Simulation summary

Compound	Space group	System	observed	Functional	Remark	Result
α-cristobalite SiO2(101) with a single-silanol density of 4.9 nm⁻²	-	loss peak (mostly the O-H stretch of hydrogen-bonded OH bonded to Si) in the infrared difference spectrum (after less before, reacting groups only, field normal to the surface, 20 cm-1 line width) of the step O-Ru(C5H5)* + HCOOH → O-Ru(O2CH)* + CpH (earlier: RuCp2 binds at O-H and loses Cp as CpH), cell covering 1.6 square nanometres	-	r2SCAN+rVV10	not checked against measurements; the product may have lower forms	infrared intensity lost (per cell, as that of one line of the same height) 19 km/mol
β-Si3N4(0001) with NH2 and NH coverages of 6.0 and 6.0 nm⁻²	-	band of the wag of NH2 bonded to Mo (mixed with the torsion of NH2 bonded to Mo; one mode per cell) at the reacting site after the step N-MoF5* + NH3 → N-MoF4(NH2)* + HF (earlier: MoF6 binds at N-H and loses F as HF; one surface proton had also moved), cell covering 1.5 square nanometres	-	r2SCAN+rVV10	not checked against measurements; the product may have lower forms	infrared intensity (per cell, field normal to the surface) 0.2 km/mol
θ-aluminum(III) oxide	C2/m, No. 12	Mg atom occupying an Al lattice site (Mg_Al), 6-fold O-coordinated Al site, mean distance 1.93 Å, total magnetic moment 1 μB for q = 0 and 0 μB for q = -1	Al2O3 (phase not stated): defect level above the valence band 0.7 eV (for Mg, acceptor, Al site, hole emission energy, thermal annealing kinetics); Al2O3 (sapphire, R-3c): defect level above the valence band 0.7 eV (single crystal, for Mg, 220 to 300 K, acceptor, thermal energy to free trapped hole, compensated crystals after UV excitation, thermal recombination kinetics)	HSE06	-	transition level above valence band (0/-1) 0.58 eV; transition level below conduction band (0/-1) 6.00 eV
2H-molybdenum(IV) telluride	P6_3/mmc, No. 194	Pt atom occupying a Mo lattice site (Pt_Mo)	-	r2SCAN+rVV10	this charge state isn't settled	distance from the Pt atom to its nearest neighbour, Te (charge 0) 2.67 Å; displacement of the Pt atom from the lattice site (charge 0) 0.16 Å; distance from the Pt atom to its nearest neighbour, Te (charge -1) 2.59 Å; displacement of the Pt atom from the lattice site (charge -1) 0.76 Å; distance from the Pt atom to its nearest neighbour, Te (charge -2) 2.59 Å; displacement of the Pt atom from the lattice site (charge -2) 0.82 Å
bare a-HfO2	-	C atom (in C2H3O2; bonded to 2 O and C) of reacted acetic acid (split into C2H3O2 (on Hf) and H (on O)), adsorbed at a surface density of 0.84 × 10¹⁴ per cm²	-	HSE06 ΔSCF on r2SCAN+rVV10 geometries	its lab check passed, but had no case like this; one small patch, and a learned potential made the glass; other products may be lower; less sure, as electrons probably drifted into a level that the hole pulls down	core-level C 1s binding energy (from the vacuum level of the adsorbate-free surface, calibrated to one measured line) 294.19 eV
gas-phase reaction MoO2Br2 + Si(NH2)4 → MoO2(NH2)Br + SiBr(NH2)3	-	second reactant: a molecular model of an amino group; surface modeled: silicon nitride	-	ωB97M-V//ωB97X-D3(BJ) (ωB97X-V for some structures)	another of the model's groups binds in the highest saddle, which may lie too low	Eckart tunneling factor at the highest transition state (100 °C) 1; Eckart tunneling factor at the highest transition state (200 °C) 1; Eckart tunneling factor at the highest transition state (300 °C) 1; Eckart tunneling factor at the highest transition state (400 °C) 1
amorphous indium-zinc oxide (5:1 In:Zn)	-	O atom (bonded to 3 In and 1 Zn at 2.05 to 2.33 Å), undefected host, quenched structure no. 7	-	r2SCAN	such values missed their lab check; a learned potential made the glass	quadrupole coupling C_Q of ¹⁷O 1.78 MHz; field-gradient asymmetry η 0.63
gas-phase ion-pair formation e⁻ + Mg(OiPr)2 → Mg(OiPr)⁻ + OiPr⁺ (rearranged) + e⁻	-	-	-	PBE0-D3(BJ)//ωB97X-D3(BJ)	not checked against measurements	thermochemical threshold energy at 0 K 8.27 eV
reaction CoCp(CO)2(g) + 2/3 Si3H8(g) → CoSi2(s) + CpH(g) + 2 CO(g) + 13/6 H2(g)	-	-	-	RPBE//rev-vdW-DF2	this method missed its lab check, putting depositions too far uphill	electronic reaction energy 0.10 eV; reaction free energy with each gas at 1 bar (200 °C) -2.00 eV; reaction free energy with each gas at 1 bar (300 °C) -2.41 eV; reaction free energy with each gas at 1 bar (400 °C) -2.80 eV
clean hexagonal 4H-SiC(11-20)	-	C atom (in C2H5O; bonded to 2 H, O and C) of reacted EtOH (split into C2H5O (on Si) and H (on C)), adsorbed at a surface density of 0.93 × 10¹⁴ per cm²	-	r2SCAN ΔSCF on r2SCAN+rVV10 geometries	other products may be lower	core-level C 1s binding energy (from the vacuum level of the adsorbate-free surface, calibrated to one measured line) 291.11 eV; core-level C 1s binding-energy shift (relative to the substrate's own line) 3.30 eV; initial-state part of the C 1s shift (relative to the substrate's own line) 1.60 eV; final-state (screening) part of the C 1s shift (relative to the substrate's own line) 1.70 eV
NH3 adsorbed on Ru(10-15) precovered with 1.2 dmbd per nm²	-	1.69 nm² cell, dmbd: 2,3-dimethylbutadiene	-	rev-vdW-DF2	this method missed its lab check on clean surfaces; the clean surface's cell may differ in width	change in adsorption energy from the clean surface (positive if weaker) 0.14 eV
elementary step SiHCl3* → SiCl3* + H* on the Si termination of NbSi2(10-12) at 16.3 nm⁻² F precoverage	-	1.53 nm² of surface per periodic cell	-	harmonic transition-state theory on rev-vdW-DF2	this method missed its lab check on clean surfaces' barriers; the layer has a lower arrangement that the search missed; the barrier may be too high, as the path starts above the reactants' lowest state; the surface itself rearranges; the layer rearranges into a higher form than its reference, and a lower one may exist; may include a further rebuilding of the surface; may be too fast, as any rise to the separated fragments isn't counted	log10 of the reaction probability per collision from the gas (300 °C, if the layer doesn't block it) -31.6